Simulation summary

formula & space group & system & functional & remark & result \\
\hline
β-Si$_3$N$_4$ & No. 176 & carbon-germanium pair ($\mathrm{C_{Si}}$–$\mathrm{Ge_{Si}}$), spin magnetic moments of 1 and 0 μB in charge states -1 and -2, respectively & DFT (r2SCAN) & - & mass-weighted displacement ΔQ between the charge states (-1/-2) 2.30 amu^½ Å; largest displacement of an atom between the charge states (-1/-2) 0.40 Å \\
m-HfO$_2$ & - & indium-hydrogen pair ($\mathrm{In_{Hf}}$–$\mathrm{H_{i}}$), spin magnetic moments of 0 and 1 μB in charge states 0 and -1, respectively & DD-r2SCAN & one charge is never the lowest (negative U) & mass-weighted displacement ΔQ between the charge states (0/-1) 2.48 amu^½ Å; largest displacement of an atom between the charge states (0/-1) 0.20 Å \\
α-Al2O3 & R-3c & Zr on Al's site, net spin 1 μB at charge 0 and 2 μB at charge -1 & DFT (r2SCAN) & - & mass-weighted displacement ΔQ between the charge states (0/-1) 1.26 amu^½ Å; largest displacement of an atom between the charge states (0/-1) 0.09 Å \\
cubic GaAs & - & nitrogen at an interstitial site, spin magnetic moments of 1 and 0 μB in charge states 0 and -1, respectively & DFT (r2SCAN) & - & mass-weighted displacement ΔQ between the charge states (0/-1) 5.45 amu^½ Å; largest displacement of an atom between the charge states (0/-1) 0.54 Å \\
cubic diamond (C) & - & germanium-magnesium pair ($\mathrm{Ge_{C}}$–$\mathrm{Mg_{C}}$), spin magnetic moments of 1 and 0 μB in charge states -1 and -2, respectively & DFT (r2SCAN) & it has rearranged away from the named sites; the pair isn't bound at some charges; one charge would lose its carrier to a band & mass-weighted displacement ΔQ between the charge states (-1/-2) 0.85 amu^½ Å; largest displacement of an atom between the charge states (-1/-2) 0.10 Å \\
zinc-blende GaP & - & substitutional hafnium on the gallium site, spin magnetic moments of 1 and 2 μB in charge states 0 and -1, respectively & HISS & - & mass-weighted displacement ΔQ between the charge states (0/-1) 0.97 amu^½ Å; largest displacement of an atom between the charge states (0/-1) 0.03 Å \\
monoclinic ZrO2 & P21/c & interstitial C, net spin 0 μB at charge +4 and 1 μB at charge +3, in a metastable form at charge +4 & hybrid DFT (HSE06) & one charge is never the lowest (negative U) & mass-weighted displacement ΔQ between the charge states (+4/+3) 2.65 amu^½ Å; largest displacement of an atom between the charge states (+4/+3) 0.39 Å \\
diamond cubic Si & Fd-3m & Ge on Si's site next to interstitial N, net spin 1 μB at charge 0 and 0 μB at charge -1, in a metastable form at charge 0 & DD-r2SCAN & - & mass-weighted displacement ΔQ between the charge states (0/-1) 2.05 amu^½ Å; largest displacement of an atom between the charge states (0/-1) 0.39 Å \\
interstitial O near the interface of amorphous HfO2 on amorphous SiO2 & - & 4.0 Å into the amorphous SiO2 from interface 1, bonded to 2 O at charge +2, bonded to 3 Hf at charge -2 & hybrid DFT (HSE06) & one site in one model; the defect moves or rebonds away from this site; not converged with the cell's size; its depth differs with its charge; this method missed its lab check; includes rebonding & mass-weighted displacement ΔQ between the charge states (0/-2) 24.4 amu^½ Å \\
wurtzite GaN & No. 186 & arsenic-nitrogen pair ($\mathrm{As_{N}}$–$\mathrm{N_{i}}$), spin magnetic moments of 0 and 1 μB in charge states +3 and +2, respectively & DFT (r2SCAN) & it has rearranged away from the named sites; one charge is never the lowest (negative U) & mass-weighted displacement ΔQ between the charge states (+3/+2) 12.52 amu^½ Å; largest displacement of an atom between the charge states (+3/+2) 0.96 Å \\
β-Ga$_2$O$_3$ & - & sulfur-vacancy pair ($\mathrm{S_{O}}$–$\mathrm{v_{O}}$), first O site 3-coordinate by Ga, mean 1.91 Å, second O site 4-coordinate by Ga, mean 2.01 Å, spin-only moments 0 μB (charge +2) and 1 μB (charge +1), charge +1 in a higher-lying local minimum & DFT (r2SCAN) & one charge is never the lowest (negative U); one charge would lose its carrier to a band & mass-weighted displacement ΔQ between the charge states (+2/+1) 2.20 amu^½ Å; largest displacement of an atom between the charge states (+2/+1) 0.12 Å \\
zinc-blende SiC & - & substitutional manganese on the silicon site, spin magnetic moments of 3 and 4 μB in charge states 0 and -1, respectively & DFT (r2SCAN) & - & mass-weighted displacement ΔQ between the charge states (0/-1) 0.75 amu^½ Å; largest displacement of an atom between the charge states (0/-1) 0.06 Å \\
oxygen interstitial near the heterointerface of an amorphous SiO$_2$ film on amorphous InGaZnO$_4$ & - & 1.2 Å into the amorphous InGaZnO4 from interface 1, bonded to 1 In + 1 O at charge +2, bonded to 2 Ga + 1 In at charge -2 & hybrid DFT (HSE06) & one site in one model; a metastable level; the glass itself may hold the carrier; the defect moves or rebonds away from this site; this method missed its lab check; includes rebonding & mass-weighted displacement ΔQ between the charge states (0/-1) 20.9 amu^½ Å \\
HfZrO$_4$ & No. 7 & lanthanum-vacancy pair ($\mathrm{La_{Zr}}$–$\mathrm{v_{O}}$), on the O sublattice with 1 Hf and 2 Zr neighbours, average bond length 2.11 Å, total magnetization 1 μB for q = 0 and 0 μB for q = -1 & DFT (r2SCAN) & - & mass-weighted displacement ΔQ between the charge states (0/-1) 1.99 amu^½ Å; largest displacement of an atom between the charge states (0/-1) 0.12 Å \\
oxygen interstitial near the heterointerface of an amorphous Al$_2$O$_3$ film on amorphous InGaZn$_4$O$_7$ & - & 4.3 Å into the amorphous InGaZn4O7 from interface 1, bonded to 1 Ga + 1 In + 2 Zn at charge 0, bonded to 2 Al + 1 In + 1 Zn at charge -2 & hybrid DFT (HSE06) & one site in one model; a metastable level; the glass itself may hold the carrier; the defect moves or rebonds away from this site; its depth differs with its charge; this method missed its lab check; includes rebonding & mass-weighted displacement ΔQ between the charge states (0/-1) 22.6 amu^½ Å \\
α-quartz SiO$_2$ & - & phosphorus-vacancy pair ($\mathrm{P_{Si}}$–$\mathrm{v_{Si}}$), spin-polarized, total moment 1 μB at charge state 0 and 0 μB at charge state -1, not the lowest-energy structure but a metastable one at charge state -1 & DD-r2SCAN & - & mass-weighted displacement ΔQ between the charge states (0/-1) 6.72 amu^½ Å; largest displacement of an atom between the charge states (0/-1) 0.95 Å \\
an O vacancy near the interface of Si2N2O on Si(001) & - & 1.9 Å into the amorphous Si2N2O from interface 1, at a site bonded to 2 Si & hybrid DFT (HSE06) & one site in one model; one charge is only metastable; this method missed its lab check; includes rebonding & mass-weighted displacement ΔQ between the charge states (+1/0) 8.3 amu^½ Å \\
zinc-blende SiGe & No. 216 & hydrogen-oxygen pair ($\mathrm{H_{i}}$–$\mathrm{O_{i}}$), ordered alloy, total magnetic moment 0 μB for q = +1 and 1 μB for q = 0, metastable configuration for q = +1 & DFT (r2SCAN) & one charge is never the lowest (negative U) & mass-weighted displacement ΔQ between the charge states (+1/0) 7.32 amu^½ Å; largest displacement of an atom between the charge states (+1/0) 1.05 Å \\
alpha-quartz GeO$_2$ & No. 152 & substitutional magnesium on the germanium site, spin-polarized, total moment 0 μB at charge state 0 and 1 μB at charge state -1, not the lowest-energy structure but a metastable one at charge state -1 & DD-r2SCAN & it has rearranged away from the named sites & mass-weighted displacement ΔQ between the charge states (0/-1) 6.75 amu^½ Å; largest displacement of an atom between the charge states (0/-1) 0.94 Å \\
B4 ZnO & - & substitutional antimony on the zinc site, spin-polarized, total moment 0 μB at charge state +3 and 1 μB at charge state +2, not the lowest-energy structure but a metastable one at charge state +3 & HISS & one charge is never the lowest (negative U) & mass-weighted displacement ΔQ between the charge states (+3/+2) 1.74 amu^½ Å; largest displacement of an atom between the charge states (+3/+2) 0.13 Å \\
P substituting for In near the interface of Al$_2$O$_3$ with In-terminated InP(001) & - & interface 1, upper (001) surface of InP, cation-terminated, adjoining Al$_2$O$_3$: site 0.9 Å within InP, bonded to 2 O + 2 P & hybrid DFT (HSE06) & one site in one model; a metastable level; includes a wider rearrangement of the stack; a charge may be bound only by the small cell; this method missed its lab check; includes rebonding & mass-weighted displacement ΔQ between the charge states (+1/0) 20.7 amu^½ Å \\
wurtzite AlN & - & carbon-vacancy pair ($\mathrm{C_{N}}$–$\mathrm{v_{Al}}$), spin-polarized, total moment 0 μB at charge state 0 and 1 μB at charge state -1, not the lowest-energy structure but a metastable one at charge state -1 & DD-r2SCAN & it has rearranged away from the named sites; one charge is never the lowest (negative U); the same atoms are lower as another defect & mass-weighted displacement ΔQ between the charge states (0/-1) 1.13 amu^½ Å; largest displacement of an atom between the charge states (0/-1) 0.11 Å \\
InGaZnO$_4$ & No. 10 & oxygen-oxygen pair ($\mathrm{O_{i}}$–$\mathrm{O_{i}}$), ordered cations, spin moment of 1 μB in the +1 charge state and 0 μB in the 0 charge state & hybrid DFT (HSE06) & one charge is never the lowest (negative U); the pair isn't bound at some charges & mass-weighted displacement ΔQ between the charge states (+1/0) 4.77 amu^½ Å; largest displacement of an atom between the charge states (+1/0) 0.68 Å \\
hexagonal La$_2$O$_3$ & - & substitutional carbon on the oxygen site, spin-polarized, total moment 1 μB at charge state +5 and 0 μB at charge state +4, not the lowest-energy structure but a metastable one at charge state +4 & DFT (r2SCAN) & one charge is never the lowest (negative U); an unsure charge correction & mass-weighted displacement ΔQ between the charge states (+5/+4) 2.65 amu^½ Å; largest displacement of an atom between the charge states (+5/+4) 0.24 Å \\
C on Si's site near the interface of nitrided SiO2 on the polar faces of 4H-SiC & - & 0.7 Å into the 4H-SiC from interface 1, the Si face, (0001), of 4H-SiC against nitrided SiO2, at a site bonded to 3 C + 1 N & hybrid DFT (HSE06) & one site in one model; this method missed its lab check; includes rebonding & mass-weighted displacement ΔQ between the charge states (0/-2) 7.5 amu^½ Å \\
interstitial O near the interface of amorphous HfO2 on amorphous In2O3 & - & 6.8 Å into the amorphous In2O3 from interface 1, bonded to 1 In + 2 O at charge +2, bonded to 4 In at charge -2 & hybrid DFT (HSE06) & one site in one model; the glass itself may hold the carrier; the defect moves or rebonds away from this site; its depth differs with its charge; this method missed its lab check; includes rebonding & mass-weighted displacement ΔQ between the charge states (+2/0) 20.1 amu^½ Å \\
cubic Y$_2$O$_3$ & No. 206 & substitutional nitrogen on the oxygen site, spin magnetic moments of 1 and 0 μB in charge states +2 and +1, respectively & HISS & one charge is never the lowest (negative U); the spin is unsure & mass-weighted displacement ΔQ between the charge states (+2/+1) 2.24 amu^½ Å; largest displacement of an atom between the charge states (+2/+1) 0.11 Å \\